Simulation summary

[PBE] Al2B2P2O11 in #44: formation energy = -2.51 eV per atom
[r2SCANh] Ba2(SeO3)(SeO4) in #26: formation energy = -1.94 eV per atom
[HSEsol] K2LiLuP2 in #72: formation energy = -0.87 eV per atom
[r²SCAN] Ca(HF2)2 in Fddd: formation energy = -2.80 eV per atom
[PBEsol] Sr2Ni2GeN in Immm: formation energy = -0.58 eV per atom
[r2SCAN+rVV10] ZrWTe in P4/nmm: formation energy = -0.36 eV per atom
[r2SCAN+rVV10] CoS in #216: formation energy = -0.49 eV per atom; vs experiment: CoS (α): formation enthalpy = -19.3 kcal/mol (298 K, precipitated)
[r²SCAN] UOsIrSi2 in #129: formation energy = -0.82 eV per atom